crystal	symmetry	system	functional	result
Na2CdSiS4	I-42m	-	HSE06	theoretical lowest direct bandgap 3.54 eV; theoretical fundamental gap including spin–orbit effects 2.95 eV; ρ 2.69 g/cm^3; energy relative to competing phases 51 meV atom⁻¹
orthorhombic FeBiS3	Pcca, orthorhombic	-	r²SCAN+rVV10	bulk modulus 41 GPa
W3ReGa2C	Fd-3m	(211) surface	PBEsol	surface formation energy 1.99 J/m²
tetragonal Sc4Te4Se	I4/m, tetragonal	-	r2SCAN	net magnetization 0.00 Bohr magnetons per atom
orthorhombic SiAsS	Pnna, orthorhombic	-	HSE06+D3	ΔE_f -0.41 eV per atom
triclinic ordered PbMg0.5Zn3.5SnO4(001) slab	P1, triclinic	-	r2SCAN	adsorption energy of intact H2O (r²SCAN) -1.51 eV
tetragonal Sn3Ga2Ca3O12	I41/acd, tetragonal	-	HSE06	theoretical lowest direct bandgap 3.94 eV
tetragonal Mo2RhO6(110) slab	P42/mnm, tetragonal	-	r2SCAN	surface formation energy 0.88 J/m²